Simulation summary

Formula  Symmetry  Case  Functional  Remark  Result
LaCu2Sn2  P4/nmm  (112) surface  r²SCAN  on (112), with the saddle 0.18 eV below the gas  barrier to splitting gaseous CO2 in r2SCAN 0.00 eV
Os2U  P6_3/mmc  -  r²SCAN  -  bulk modulus 229 GPa
Mg3MoO6  R-3  -  HSE  -  computed least direct gap 3.95 eV; computed band gap with spin-orbit coupling 3.82 eV
Sc2Mg2Hf  I4/mmm  -  r²SCAN  -  formation energy -0.03 eV per atom
BInTi3  Pm-3m  -  r²SCAN+rVV10  -  bulk modulus 134 GPa
BaGa3Os  Pm-3m  -  r²SCAN  -  volume 22.8 Å³ per atom
BBaFO3Zn  P-6  -  r²SCAN+rVV10  -  density 4.95 g/cm³; energy above competing phases 8 meV/atom; cohesive energy 5.66 eV/atom
F6HfIn2  P-3m1  -  r²SCAN  -  formation energy -3.07 eV per atom